{"compound": "Y2Sc2AlN5", "space_group": "R3m", "system": "-1% uniaxial strain along [1-100]", "method": "PET-OMAD-S+D3(BJ) (machine-learned potential)", "remark": "without LO-TO splitting", "top zone-centre optical mode [1/cm]": 669}